DFT results

1. IrMo in P4/mmm: PBEsol+DMFT maximum dynamically screened moment of a d shell in the paramagnetic state 0.093 Bohr magnetons, max. d-shell μ_inst 1.755 Bohr magnetons, mass enhancement m*/m 1.073
2. AlNiScO4 in Imma: PBEsol+DMFT (remark: not the ground state) maximum dynamically screened moment of a d shell in the paramagnetic state 1.871 Bohr magnetons, max. d-shell μ_inst 1.911 Bohr magnetons
3. Co3RhN in Pm-3m: PBEsol+DMFT maximum dynamically screened moment of a d shell in the paramagnetic state 0.822 Bohr magnetons, max. d-shell μ_inst 1.644 Bohr magnetons
4. PtPbNi2O6 in R3, Al atom occupying a Pb lattice site, 1 in 4: PBEsol+DMFT maximum dynamically screened moment of a d shell in the paramagnetic state 1.776 Bohr magnetons, max. d-shell μ_inst 1.860 Bohr magnetons
5. Ti2WNbO8 in Pmmm, In atom occupying a Ti lattice site (site 1 of 2), 1 in 6: PBEsol+DMFT maximum dynamically screened moment of a d shell in the paramagnetic state 0.106 Bohr magnetons, max. d-shell μ_inst 1.387 Bohr magnetons
6. Ti2ZnMnO6 in R3, neutral O vacancy (site 2 of 2), 40-atom cell: PBEsol+DMFT maximum dynamically screened moment of a d shell in the paramagnetic state 4.788 Bohr magnetons, max. d-shell μ_inst 4.811 Bohr magnetons
7. In3Al5Cu4Fe2 in C2: PBEsol+DMFT maximum dynamically screened moment of a d shell in the paramagnetic state 1.159 Bohr magnetons, max. d-shell μ_inst 1.913 Bohr magnetons, mass enhancement m*/m 2.389
8. antiperovskite PdCo3N: PBEsol+DMFT maximum dynamically screened moment of a d shell in the paramagnetic state 1.092 Bohr magnetons, max. d-shell μ_inst 1.702 Bohr magnetons
9. CoRh2, thin film exposing the (0001) face, about 13 Å thick ({111} on the underlying cubic axes), with Ru for the outermost Rh: PBEsol+DMFT maximum dynamically screened moment of a d shell in the paramagnetic state 0.915 Bohr magnetons, max. d-shell μ_inst 1.711 Bohr magnetons, mass enhancement m*/m 1.922
10. Mg4MnSTe4 in I-4, (100) surface, 14.7 Å film: PBEsol+DMFT maximum dynamically screened moment of a d shell in the paramagnetic state 4.789 Bohr magnetons, max. d-shell μ_inst 4.811 Bohr magnetons
11. NiCoAs in Pnma, neutral As vacancy, 24-atom cell: PBEsol+DMFT maximum dynamically screened moment of a d shell in the paramagnetic state 0.829 Bohr magnetons, max. d-shell μ_inst 1.569 Bohr magnetons
12. Co3Mn3Si2 in R3m, (11-20) surface, 3.9 Å film: PBEsol+DMFT maximum dynamically screened moment of a d shell in the paramagnetic state 3.911 Bohr magnetons, max. d-shell μ_inst 3.997 Bohr magnetons
13. Ni2SnSe3 in P-3m1, (0001) surface, 10.1 Å film: PBEsol+DMFT maximum dynamically screened moment of a d shell in the paramagnetic state 0.322 Bohr magnetons, max. d-shell μ_inst 1.098 Bohr magnetons, mass enhancement m*/m 1.297
14. FeCu2SiS4 in Pmn2_1: PBEsol+DMFT maximum dynamically screened moment of a d shell in the paramagnetic state 3.784 Bohr magnetons, max. d-shell μ_inst 3.822 Bohr magnetons
15. InPd2Ti2, thin film exposing the (100) face, about 11 Å thick (on the ordered crystal's own axes), with Pt for the outermost Pd: PBEsol+DMFT maximum dynamically screened moment of a d shell in the paramagnetic state 0.549 Bohr magnetons, max. d-shell μ_inst 1.689 Bohr magnetons, mass enhancement m*/m 1.290
16. PtVHf2 in P4/mmm, (110) surface, 9.2 Å film: PBEsol+DMFT maximum dynamically screened moment of a d shell in the paramagnetic state 2.200 Bohr magnetons, max. d-shell μ_inst 2.739 Bohr magnetons